Relaxed structures from a DFT study of O on P's site at the In core of the 30° Shockley partial in InP (F-43m)

They can include metastable forms and reference structures, such as a clean host or a free molecule. Learned potentials proposed many of the starting structures, and made any amorphous part.

The defect in the dipole's cell (In288OP287, charge +1), relaxed in r2SCAN:
576
Lattice="22.3452 -20.4671 0.9988 21.172 20.4671 -0.9253 0 0 16.707" pbc="T T T"
P 13.004 9.797 -0.396
In 29.926 10.602 -0.334
In 15.428 10.653 -0.269
P 17.895 6.392 -0.217
P 25.149 6.372 -0.179
In 20.314 7.228 -0.178
In 27.552 7.225 -0.236
P 20.285 9.784 -0.2
P 27.517 9.775 -0.249
In 22.699 10.627 -0.194
P 15.453 13.223 -0.244
P 22.7 13.183 -0.162
In 25.107 14.029 -0.197
In 17.884 14.055 -0.17
P 22.821 2.969 -0.091
In 17.971 3.84 -0.142
In 25.226 3.818 -0.102
P 17.944 16.617 -0.077
P 25.131 16.585 -0.118
In 20.375 17.474 -0.062
In 15.859 0.443 0.041
In 22.948 0.416 0.033
In 30.209 0.464 0.041
P 13.523 -0.483 0.142
In 20.706 -2.98 0.176
In 13.548 -3.04 0.292
In 28.009 -2.978 0.27
P 30.526 -7.223 0.405
P 32.957 -3.733 0.406
In 11.178 -6.578 0.479
In 32.943 -6.321 0.505
P 11.227 -4.062 0.491
P 8.745 -7.317 0.62
In 6.349 -3.015 0.736
In 35.352 -2.812 0.856
P 6.395 -0.451 0.869
O 33.953 3.133 0.859
In 4.064 0.465 0.987
P 42.905 -0.43 1.09
P 35.432 -0.213 1.229
In 40.499 0.432 1.16
P 4.41 3 1.239
In 6.862 3.83 1.303
In 35.867 3.905 1.287
P 6.923 6.387 1.42
P 35.938 6.433 1.511
P 9.976 -0.645 1.631
In 9.361 7.206 1.621
P 11.894 2.92 1.72
In 31.178 7.217 1.744
P 31.148 9.772 1.739
In 11.794 10.678 1.674
P 14.244 6.386 1.771
P 28.768 6.39 1.844
P 16.65 9.797 1.825
In 26.313 10.62 1.849
In 14.303 3.828 1.851
In 28.844 3.843 1.937
P 21.527 6.376 1.917
In 16.667 7.236 1.859
In 23.939 7.22 1.909
P 23.905 9.776 1.891
In 19.073 10.635 1.884
P 19.09 13.194 1.914
P 26.306 13.175 1.877
In 21.506 14.045 1.933
P 19.19 2.977 1.967
P 26.449 2.967 1.98
In 21.604 3.82 1.99
P 21.563 16.604 2.017
In 23.976 17.465 1.993
P 24.161 -0.447 2.125
P 31.506 -0.311 2.099
In 12.244 0.407 2.144
In 19.353 0.427 2.144
In 26.552 0.412 2.107
In 21.923 -16.618 2.24
P 16.951 -0.428 2.19
In 33.503 1.447 2.17
P 19.504 -17.477 2.28
P 22.002 -14.06 2.323
In 24.421 -13.208 2.335
In 21.99 -6.397 2.342
P 21.925 -3.841 2.269
In 17.102 -2.982 2.301
In 24.338 -2.998 2.284
In 17.186 -13.207 2.37
P 17.191 -10.652 2.41
P 24.449 -10.647 2.369
In 19.602 -9.8 2.368
In 26.871 -9.797 2.42
P 19.578 -7.244 2.355
P 26.872 -7.232 2.394
In 14.751 -6.411 2.443
P 14.708 -3.854 2.406
P 29.273 -3.793 2.384
In 31.693 -2.866 2.44
In 29.295 -6.366 2.474
In 9.962 -3.111 2.473
P 31.728 -10.683 2.568
In 12.375 -9.833 2.562
P 12.357 -7.283 2.604
P 34.157 -7.209 2.615
In 7.538 -6.455 2.713
In 36.576 -6.343 2.818
P 7.561 -3.901 2.773
In 7.824 0.424 2.801
P 36.609 -3.764 2.906
In 39.068 -2.976 3.007
P 2.964 -0.441 3.087
In 0.576 0.435 3.134
P 39.239 -0.416 3.222
In 36.837 0.46 3.302
P 8.137 2.925 3.375
P 36.937 3.033 3.452
In 34.735 7.2 3.644
In 10.595 3.724 3.748
P 32.387 6.208 3.738
P 10.585 6.309 3.731
In 32.435 3.578 3.833
In 13.001 7.217 3.841
P 13.004 9.793 3.78
In 29.935 10.63 3.827
In 27.557 7.222 3.941
P 27.529 9.779 3.925
In 15.425 10.655 3.898
P 15.445 13.224 3.907
P 15.529 2.971 3.976
P 29.972 2.956 4.034
In 17.955 3.821 4.038
P 17.888 6.379 3.959
P 25.154 6.371 3.996
In 20.308 7.224 3.998
P 20.284 9.783 3.975
In 22.7 10.632 3.981
P 22.712 13.192 4.012
In 17.876 14.048 3.998
In 25.123 14.048 3.977
In 30.079 0.406 4.083
P 22.829 2.967 4.084
In 25.236 3.816 4.067
P 17.937 16.607 4.079
P 25.187 16.61 4.056
In 20.36 17.467 4.11
P 27.711 -0.472 4.213
P 20.583 -0.441 4.222
In 15.663 0.425 4.241
In 22.977 0.415 4.215
P 23.125 -17.476 4.316
In 18.218 -16.62 4.339
In 25.548 -16.615 4.33
P 25.626 -14.058 4.426
In 20.782 -13.214 4.412
P 23.201 -7.251 4.437
In 18.368 -6.406 4.446
P 25.556 -3.858 4.39
P 18.313 -3.849 4.381
In 20.715 -2.994 4.353
In 27.972 -3.008 4.439
P 13.223 -0.439 4.369
P 18.366 -14.064 4.45
In 28.052 -13.213 4.498
P 20.804 -10.655 4.453
P 28.089 -10.65 4.519
In 15.984 -9.828 4.513
In 23.221 -9.808 4.453
P 15.966 -7.272 4.511
In 25.621 -6.412 4.468
In 13.475 -2.991 4.473
P 13.588 -10.715 4.605
In 30.515 -9.799 4.634
P 30.527 -7.224 4.58
P 32.974 -3.73 4.575
In 11.114 -6.369 4.664
In 32.942 -6.314 4.675
P 11.058 -3.778 4.684
P 8.738 -7.282 4.791
In 6.434 -3.01 4.902
In 35.413 -2.905 5.025
P 6.729 -0.448 4.992
In 4.282 0.422 5.128
P 42.868 -0.439 5.258
In 40.483 0.439 5.308
P 35.606 -0.367 5.411
P 4.442 2.977 5.4
In 6.882 3.812 5.458
P 6.932 6.376 5.582
In 35.912 3.887 5.668
P 35.965 6.434 5.727
In 9.363 7.204 5.788
In 31.182 7.176 5.816
In 11.792 10.676 5.848
P 11.845 2.886 5.927
P 31.147 9.745 5.873
P 33.534 3.127 6.025
In 14.277 3.797 6.04
P 14.231 6.363 5.952
P 28.769 6.367 6.017
In 16.657 7.225 6.032
P 16.643 9.79 5.995
In 26.311 10.615 6.018
P 19.193 2.977 6.139
In 28.813 3.814 6.127
P 21.528 6.375 6.092
In 23.94 7.217 6.084
P 23.902 9.773 6.066
In 19.068 10.632 6.059
P 19.085 13.194 6.086
P 26.298 13.169 6.056
In 21.504 14.045 6.104
P 31.245 -0.447 6.198
P 26.417 2.959 6.176
In 21.606 3.82 6.16
P 21.564 16.605 6.183
In 23.977 17.475 6.152
P 24.16 -0.45 6.326
P 16.968 -0.439 6.288
In 19.363 0.425 6.282
In 26.554 0.408 6.306
P 19.462 -17.47 6.404
In 21.888 -16.618 6.39
P 21.989 -14.062 6.493
In 24.406 -13.208 6.509
P 24.437 -10.652 6.544
In 19.606 -9.796 6.548
P 19.577 -7.241 6.54
In 21.989 -6.398 6.522
P 14.708 -3.866 6.531
P 21.921 -3.843 6.456
In 17.099 -2.992 6.456
In 24.333 -3.001 6.465
In 33.503 0.642 6.53
In 17.194 -13.191 6.558
P 17.197 -10.64 6.6
In 26.86 -9.812 6.599
P 26.851 -7.254 6.569
In 14.754 -6.423 6.596
In 29.272 -6.404 6.65
P 29.227 -3.847 6.553
In 31.641 -2.945 6.597
In 12.105 0.4 6.563
P 31.727 -10.686 6.74
In 12.37 -9.849 6.679
P 12.358 -7.298 6.685
P 34.158 -7.213 6.787
In 7.531 -6.468 6.899
In 9.926 -3.11 6.912
In 36.592 -6.393 7.001
P 7.529 -3.919 6.992
P 36.654 -3.832 7.086
In 39.103 -3.009 7.187
P 2.986 -0.429 7.18
In 7.678 0.439 7.225
In 0.587 0.435 7.259
P 39.36 -0.461 7.405
In 36.974 0.378 7.489
P 8.091 2.959 7.574
P 9.931 -0.635 7.736
P 37.114 2.955 7.697
In 34.766 7.302 7.822
In 10.561 3.742 7.942
P 10.574 6.321 7.909
P 32.344 6.526 7.977
In 12.995 7.217 8.016
P 13.004 9.791 7.954
In 29.929 10.59 7.978
In 32.364 4.009 8.077
P 17.894 6.395 8.136
In 27.558 7.218 8.107
P 27.519 9.769 8.098
In 15.431 10.638 8.08
P 15.458 13.202 8.097
P 15.56 2.977 8.151
P 30.033 2.969 8.205
In 17.974 3.841 8.212
P 25.151 6.368 8.174
In 20.315 7.228 8.175
P 20.282 9.785 8.152
In 22.698 10.626 8.157
P 22.695 13.184 8.189
In 17.885 14.042 8.182
In 25.104 14.029 8.153
P 25.126 16.585 8.233
In 30.133 0.393 8.343
P 22.806 2.964 8.269
In 25.206 3.813 8.252
P 17.958 16.601 8.274
In 20.384 17.468 8.292
P 27.747 -0.456 8.415
P 20.54 -0.431 8.407
In 15.86 0.442 8.394
In 22.947 0.411 8.4
P 23.119 -17.474 8.462
In 18.326 -16.625 8.542
In 25.549 -16.62 8.48
In 20.701 -2.984 8.531
P 13.523 -0.484 8.494
P 18.392 -14.066 8.627
P 25.628 -14.063 8.589
In 20.798 -13.208 8.594
P 20.814 -10.651 8.631
In 23.228 -9.804 8.633
P 23.208 -7.247 8.615
In 18.364 -6.386 8.625
In 25.626 -6.407 8.646
P 25.563 -3.851 8.568
P 18.294 -3.83 8.561
In 13.548 -3.04 8.643
In 27.979 -3.002 8.614
In 28.058 -13.228 8.665
P 28.09 -10.661 8.693
In 15.988 -9.786 8.692
P 15.956 -7.233 8.693
P 32.982 -3.731 8.738
P 13.578 -10.616 8.785
In 30.516 -9.808 8.811
P 30.529 -7.232 8.755
In 11.177 -6.58 8.825
In 32.946 -6.319 8.848
P 11.226 -4.063 8.841
P 8.746 -7.325 8.956
In 6.345 -3.018 9.086
In 35.452 -2.979 9.186
P 6.388 -0.453 9.22
In 4.054 0.462 9.337
In 33.588 0.628 9.331
P 42.945 -0.439 9.444
In 40.549 0.424 9.51
P 35.845 -0.476 9.629
P 4.403 2.998 9.581
In 6.857 3.827 9.651
In 35.964 3.905 9.786
P 6.92 6.384 9.772
P 35.986 6.446 9.878
P 9.973 -0.645 9.98
In 9.358 7.2 9.973
In 11.791 10.668 10.025
P 11.893 2.92 10.073
P 33.595 3.077 10.071
P 14.243 6.386 10.124
In 31.134 7.312 10.078
P 31.131 9.846 10.091
In 14.303 3.828 10.204
P 28.761 6.388 10.2
In 16.667 7.237 10.214
P 16.647 9.798 10.185
P 23.908 9.776 10.243
In 19.072 10.633 10.24
In 26.318 10.619 10.197
P 26.307 13.174 10.227
P 19.192 2.982 10.325
P 26.419 2.966 10.349
In 28.806 3.831 10.26
P 21.53 6.379 10.272
In 23.944 7.22 10.262
P 19.087 13.192 10.274
In 21.504 14.042 10.289
In 23.976 17.463 10.35
P 31.479 -0.383 10.438
In 21.607 3.824 10.353
P 21.562 16.601 10.377
P 16.952 -0.423 10.545
P 24.17 -0.445 10.499
In 12.241 0.407 10.495
In 19.354 0.431 10.502
In 26.561 0.414 10.487
P 19.541 -17.483 10.606
In 21.948 -16.619 10.577
P 21.926 -3.837 10.625
In 24.338 -2.996 10.64
P 22.009 -14.061 10.672
In 17.217 -13.183 10.724
In 24.426 -13.21 10.686
P 24.448 -10.65 10.722
In 19.615 -9.788 10.72
P 19.584 -7.234 10.709
P 26.864 -7.242 10.745
In 21.995 -6.391 10.695
P 29.256 -3.824 10.723
In 17.104 -2.976 10.655
P 17.207 -10.632 10.766
In 26.869 -9.804 10.772
In 14.754 -6.4 10.795
In 29.287 -6.388 10.821
P 14.71 -3.845 10.76
In 9.961 -3.111 10.822
In 31.673 -2.918 10.764
P 31.725 -10.69 10.922
In 12.378 -9.813 10.907
P 12.358 -7.266 10.955
P 34.158 -7.222 10.962
In 7.541 -6.462 11.054
P 7.561 -3.906 11.12
In 36.597 -6.418 11.189
In 7.819 0.422 11.153
P 36.659 -3.859 11.28
In 39.099 -3.005 11.369
P 2.969 -0.444 11.448
In 0.581 0.433 11.504
P 39.364 -0.454 11.601
In 37.003 0.463 11.684
P 8.132 2.924 11.727
P 37.149 3.013 11.847
In 34.78 7.266 11.98
In 10.591 3.722 12.1
In 32.354 3.928 12.093
P 10.583 6.308 12.086
P 32.364 6.463 12.133
P 13.002 9.791 12.136
In 12.999 7.215 12.195
In 29.924 10.659 12.193
P 15.528 2.974 12.331
P 17.887 6.383 12.315
In 27.56 7.229 12.294
P 20.286 9.785 12.33
P 27.528 9.785 12.282
In 15.427 10.644 12.269
In 22.702 10.632 12.334
P 15.447 13.212 12.302
In 25.127 14.046 12.33
P 30.014 3.001 12.363
In 17.954 3.824 12.394
In 25.248 3.826 12.445
P 25.157 6.379 12.356
In 20.309 7.227 12.353
P 22.715 13.192 12.367
In 17.878 14.041 12.365
P 25.189 16.609 12.41
In 30.184 0.456 12.469
P 22.84 2.975 12.451
P 17.938 16.601 12.462
In 20.364 17.459 12.477
P 20.59 -0.431 12.58
P 27.806 -0.441 12.578
In 15.661 0.429 12.594
In 22.985 0.423 12.579
P 23.14 -17.477 12.664
In 18.376 -16.605 12.71
In 25.56 -16.616 12.681
P 18.321 -3.836 12.736
P 25.578 -3.837 12.743
In 20.723 -2.984 12.71
P 13.221 -0.434 12.722
P 25.63 -14.058 12.78
P 18.407 -14.048 12.802
In 20.816 -13.196 12.768
P 20.822 -10.638 12.807
In 23.236 -9.792 12.807
P 23.215 -7.234 12.79
In 18.38 -6.39 12.8
In 25.635 -6.395 12.821
In 13.475 -2.985 12.826
In 27.998 -2.992 12.783
In 28.054 -13.212 12.853
P 28.089 -10.649 12.873
In 16.005 -9.796 12.864
P 15.977 -7.246 12.865
P 30.527 -7.227 12.932
P 32.971 -3.747 12.914
P 13.605 -10.66 12.957
In 30.516 -9.803 12.989
In 11.114 -6.356 13.015
In 32.946 -6.335 13.025
P 11.057 -3.767 13.036
P 8.735 -7.259 13.149
In 6.437 -3.015 13.254
P 6.733 -0.451 13.347
In 35.424 -3.004 13.357
In 4.287 0.421 13.486
P 42.886 -0.449 13.642
P 35.746 -0.452 13.74
In 40.507 0.435 13.715
P 4.444 2.977 13.759
In 6.883 3.813 13.814
In 36.021 3.921 13.944
P 6.933 6.377 13.937
In 33.567 0.654 14.143
P 33.612 3.134 14.138
P 35.986 6.46 14.061
In 9.364 7.206 14.143
In 31.161 7.268 14.243
In 11.794 10.678 14.204
P 11.842 2.886 14.281
P 14.23 6.364 14.306
P 31.142 9.813 14.259
In 14.274 3.798 14.394
P 21.528 6.379 14.446
P 28.775 6.391 14.382
In 16.657 7.224 14.391
In 23.938 7.223 14.44
P 16.646 9.788 14.362
P 23.904 9.777 14.421
In 19.07 10.632 14.417
In 26.311 10.618 14.376
P 19.09 13.192 14.45
P 26.3 13.171 14.412
P 19.194 2.981 14.494
P 26.48 2.978 14.541
In 21.606 3.825 14.518
In 28.882 3.842 14.495
In 21.508 14.042 14.462
P 21.569 16.602 14.547
In 23.982 17.473 14.509
P 16.967 -0.433 14.64
P 31.384 -0.425 14.627
In 19.36 0.43 14.634
P 24.199 -0.432 14.679
In 26.602 0.424 14.66
P 19.549 -17.477 14.789
In 21.955 -16.61 14.761
P 21.939 -3.828 14.81
In 17.102 -2.985 14.81
In 24.353 -2.985 14.82
P 22.008 -14.053 14.853
In 17.223 -13.177 14.901
In 24.423 -13.196 14.866
P 17.21 -10.626 14.949
P 24.448 -10.639 14.9
In 19.62 -9.783 14.9
P 19.589 -7.228 14.893
P 26.864 -7.236 14.923
In 22.002 -6.385 14.876
P 14.71 -3.855 14.885
P 29.249 -3.82 14.905
In 12.104 0.401 14.919
In 12.376 -9.817 15.031
In 26.87 -9.798 14.953
P 12.36 -7.273 15.04
In 14.759 -6.409 14.95
In 29.286 -6.387 15.002
In 31.679 -2.975 14.962
P 31.728 -10.683 15.097
P 34.155 -7.209 15.148
In 7.532 -6.464 15.264
In 9.928 -3.108 15.268
In 36.579 -6.364 15.382
P 7.53 -3.916 15.35
P 36.61 -3.786 15.499
P 2.994 -0.43 15.542
In 39.072 -2.999 15.55
In 0.597 0.436 15.634
In 7.682 0.44 15.579
P 39.263 -0.44 15.78
In 36.887 0.472 15.931
P 8.092 2.96 15.93
P 37.165 3.012 15.998
P 9.934 -0.635 16.094
In 34.783 7.334 16.154
In 10.562 3.744 16.297
In 32.52 3.945 16.291
P 10.576 6.324 16.264
P 32.395 6.468 16.32
In 12.997 7.221 16.371
P 15.558 2.977 16.504
P 30.154 3.017 16.588
P 23.135 -17.475 16.849
In 25.562 -16.617 16.848
P 20.542 -0.428 16.753
P 27.823 -0.426 16.759
In 18.386 -16.6 16.885
P 25.632 -14.059 16.948
In 20.81 -13.194 16.948
P 18.298 -3.827 16.913
P 25.589 -3.83 16.923
P 18.4 -14.048 16.981
In 28.062 -13.223 17.021
P 28.092 -10.655 17.048
P 20.822 -10.639 16.985
In 15.996 -9.781 17.042
In 23.237 -9.791 16.988
P 15.96 -7.229 17.045
P 23.221 -7.234 16.969
In 18.368 -6.383 16.978
In 25.639 -6.389 17.002
P 13.581 -10.595 17.132
In 30.516 -9.801 17.167
